- orthorhombic LaPd2In5 [Immm, No. 71]: r2SCAN nearest neighbours (Pd–In) 2.66 Å, nearest neighbours (La–Pd) 3.41 Å
- hexagonal Au2NbVS4 [P-6m2, No. 187]: r2SCAN volume 18.1 Å³ per atom
- monoclinic Cu2MgSiTeSe3 [Cm, No. 8]: r2SCAN electron mass (at 13° from c) 0.17 m_e, electron mass (along b) 0.18 m_e, electron mass (at 13° from the normal to the bc plane) 0.20 m_e
- Li4MnCr3(PO4)4 [Pm]: r²SCAN+U magnetisation 0.039 T